Within PET-OMat-S (machine-learned potential), C1 N4 Ti5 (C2/m, No. 12) (+1.5% shear strain between [001] and [010]) is found to have an energy relative to the unstrained cell of 1.236 meV/atom and a shear stress of 2.694 GPa.

Within GFN1-xTB (tight binding), C3 N1 Ti4 (R-3m, No. 166) (-0.75% biaxial strain in the (0001) plane) is found to have an energy relative to the unstrained cell of 1.548 meV/atom and a mean in-plane stress, positive in tension of -3.680 GPa.

Within GGA-PBE, In2 O6 W1 (P42/mnm, No. 136) (-1% biaxial strain in the (001) plane) is found to have an energy relative to the unstrained cell of 2.249 meV/atom and a mean in-plane stress, positive in tension of -2.877 GPa.

AlGa3O6 (Cm) (+1.5% biaxial strain in the (001) plane, other dimensions held) was studied in GFN1-xTB (tight binding), where its energy relative to the unstrained cell equals 4.396 meV/atom and its mean in-plane stress, positive in tension equals 4.117 GPa.

Al1 B1 N2 (Cm, No. 8) (-1% biaxial strain in the (001) plane) was studied in PET-OMat-S (machine-learned potential), where its energy relative to the unstrained cell equals 3.007 meV/atom and its mean in-plane stress, positive in tension equals -5.489 GPa.

NiSi2 (Fm-3m) (+0.75% shear strain between [001] and [110]) was studied in GFN1-xTB (tight binding), where its energy relative to the unstrained cell equals 0.034 meV/atom and its shear stress equals 0.117 GPa.

Within GGA-PBEsol, Pb2HfZrO6 (P4mm) (+2% biaxial strain in the (100) plane) is found to have an energy relative to the unstrained cell of 8.743 meV/atom and a mean in-plane stress, positive in tension of 4.757 GPa.

InAl3O6 (Cm) (+1% biaxial strain in the (001) plane) was studied in PW91 (remark: doubtful: it includes the strain energy of another functional's geometry), where its energy relative to the unstrained cell equals 2.286 meV/atom.

Within MACE-MPA-0 (machine-learned potential), Al1 Ga2 In1 P4 (Pm, No. 6) (+2% uniaxial strain along [001], other dimensions held) is found to have an energy relative to the unstrained cell of 3.609 meV/atom and a uniaxial stress, positive in tension of 2.554 GPa.

Within GGA-PBE, Al1 In1 O4 Zn1 (Imma, No. 74) (+3.38% shear strain between [100] and [001]) is found to have an energy relative to the unstrained cell of 3.941 meV/atom and a shear stress of 3.245 GPa.

N8 Nb5 Ta3 (P3m1, No. 156) (-2.4% biaxial strain in the (0001) plane) was studied in MACE-MPA-0 (machine-learned potential), where its energy relative to the unstrained cell equals 32.05 meV/atom and its mean in-plane stress, positive in tension equals -20.30 GPa.

Within MACE-MPA-0+D3(BJ) (machine-learned potential), Hf1 S3 Se1 Zr1 (P3m1, No. 156) (+1% uniaxial strain along [0001]) is found to have an energy relative to the unstrained cell of 0.290 meV/atom and a uniaxial stress, positive in tension of 0.383 GPa.

Ba3 Hf1 O9 Ti2 (Pmm2, No. 25) (-1.6% uniaxial strain along [010]) was studied in GGA-PBE, where its energy relative to the unstrained cell equals 2.689 meV/atom and its uniaxial stress, positive in tension equals -3.787 GPa.

Within GGA-PBEsol, GaBN2 (P3m1) (+1.6% biaxial strain in the (0001) plane, other dimensions held) is found to have an energy relative to the unstrained cell of 7.213 meV/atom and a mean in-plane stress, positive in tension of 8.442 GPa.

MgZnO2 (Pm) (+1% biaxial strain in the (010) plane) was studied in rigid-ion Morse (force field), where its energy relative to the unstrained cell equals 1.045 meV/atom and its mean in-plane stress, positive in tension equals 1.448 GPa.

Mo1 Nb3 S8 (Pmm2, No. 25) (+1% uniaxial strain along [001]) was studied in vdW-DF-C09, where its energy relative to the unstrained cell equals 0.937 meV/atom and its uniaxial stress, positive in tension equals 1.723 GPa.

Li1 Mg1 Mn3 O8 Zn1 (R3m, No. 160) (-2.25% biaxial strain in the (0001) plane, other dimensions held) was studied in SevenNet-l3i5 (machine-learned potential), where its energy relative to the unstrained cell equals 10.38 meV/atom and its mean in-plane stress, positive in tension equals -7.108 GPa.

L12 FeNi3 (+1% uniaxial strain along [111]) was studied in EAM (force field), where its energy relative to the unstrained cell equals 1.728 meV/atom and its uniaxial stress, positive in tension equals 5.207 GPa.

Within PBE+D3(BJ), La1 Lu1 O3 (P3m1, No. 156) (+1.6% uniaxial strain along [0001], other dimensions held) is found to have an energy relative to the unstrained cell of 1.785 meV/atom and a uniaxial stress, positive in tension of 2.305 GPa.

Within PBE+D3, cubic GaSb (+1.6% uniaxial strain along [001]) is found to have an energy relative to the unstrained cell of 1.238 meV/atom and a uniaxial stress, positive in tension of 0.886 GPa.

Within GGA-PBE, CuPt-ordered InGaSb2 (+1.2% biaxial strain in the (0001) plane) is found to have an energy relative to the unstrained cell of 2.352 meV/atom and a mean in-plane stress, positive in tension of 0.957 GPa.

A two-dimensional crystal of Ge1 Hf2 O6 Sn1 (+0.5% biaxial strain in its plane) was studied in SevenNet-0 (machine-learned potential), where its energy relative to the unstrained cell equals 0.437 meV/atom and its mean in-plane stress, positive in tension equals 0.561 N/m.

Mg1 O6 Zn5 (Cm, No. 8) (-1.5% biaxial strain in the (001) plane) was studied in MACE-MPA-0+D3(BJ) (machine-learned potential), where its energy relative to the unstrained cell equals 2.847 meV/atom and its mean in-plane stress, positive in tension equals -2.532 GPa.

WC-type NbN (-4.5% biaxial strain in the (0001) plane) was studied in PET-MAD-S 1.6 (machine-learned potential), where its energy relative to the unstrained cell equals 83.50 meV/atom and its mean in-plane stress, positive in tension equals -28.94 GPa.

Hf4AgCu (C2/m) (-3% uniaxial strain along [001], other dimensions held) was studied in MACE-MPA-0 (machine-learned potential), where its energy relative to the unstrained cell equals 11.99 meV/atom and its uniaxial stress, positive in tension equals -6.598 GPa.

MgCdTe2 (P-4m2) (+2.4% uniaxial strain along [001], other dimensions held) was studied in PBE+D3(BJ), where its energy relative to the unstrained cell equals 2.913 meV/atom and its uniaxial stress, positive in tension equals 1.080 GPa.

Ge3 Si1 (C2/m, No. 12) (-3% biaxial strain in the (001) plane) was studied in GGA-PBEsol, where its energy relative to the unstrained cell equals 20.23 meV/atom and its mean in-plane stress, positive in tension equals -5.050 GPa.

Within GGA-PBEsol, Hf1 O8 Zr3 (P-4m2, No. 115) (-2.4% uniaxial strain along [001], other dimensions held) is found to have an energy relative to the unstrained cell of 7.331 meV/atom and a uniaxial stress, positive in tension of -8.807 GPa.

Nb2 Se7 Te1 W2 (Cm, No. 8) (-3% biaxial strain in the (100) plane) was studied in PBE+D3(BJ), where its energy relative to the unstrained cell equals 23.32 meV/atom and its mean in-plane stress, positive in tension equals -5.774 GPa.

Within GFN1-xTB (tight binding), Al1 Ga1 P2 (P3m1, No. 156) (-0.5% uniaxial strain along [0001]) is found to have an energy relative to the unstrained cell of 0.230 meV/atom and a uniaxial stress, positive in tension of -0.675 GPa.

Sb2 Se1 Te1 (P3m1, No. 156) (+2% biaxial strain in the (0001) plane) was studied in PBE+D3(BJ), where its energy relative to the unstrained cell equals 5.452 meV/atom and its mean in-plane stress, positive in tension equals 1.510 GPa.

Within MACE-MPA-0+D3(BJ) (machine-learned potential), S5 Se3 W4 (P3m1, No. 156) (-2% biaxial strain in the (0001) plane) is found to have an energy relative to the unstrained cell of 12.43 meV/atom and a mean in-plane stress, positive in tension of -5.642 GPa.